Calculated properties

[HSE06+D3(BJ)] SnS2 (space group C2/m), Te substituting for S, 1 in 24 (remark: doubtful: it includes the strain energy of another functional's geometry): substitution energy E_sub = 0.76 eV
[r²SCAN+rVV10] half-Heusler RhScTe, Ru at the Rh position, 1 of 8 replaced: substitution energy E_sub = 1.34 eV
[DFT (r2SCAN)] diplatinum silicide (space group P31m), Ru at the Pt position (11-fold site), 1 of 18 replaced: substitution energy E_sub = 0.47 eV
[hybrid DFT (HSE06)] Pd₂Ge (space group P31m), In at the Pd position (11-fold site), 1 of 18 replaced: substitution energy E_sub = 1.21 eV
[DFT (PBEsol)] NbAg₃Se₂Te₂ (space group Cmm2), Zn at the Ag position (site 2 of 2), 1 of 12 replaced: substitution energy E_sub = 0.25 eV
[r²SCAN+D3(BJ)+SOC] Hg₃Cd₃MgS₇ (space group P1), Sb at the Hg position (site 1 of 3), 1 of 6 replaced (remark: doubtful: it includes the strain energy of another functional's geometry): substitution energy E_sub = 1.74 eV
[DFT (PBEsol)] Ga₂In₄PAs₅ (space group Pmm2), Ge at the As position (site 3 of 5), 1 of 10 replaced: substitution energy E_sub = 1.05 eV
[DFT (PBEsol)] CoIr₂Mn (space group P4/mmm), Cr at the Mn position, 1 of 8 replaced: substitution energy E_sub = -0.19 eV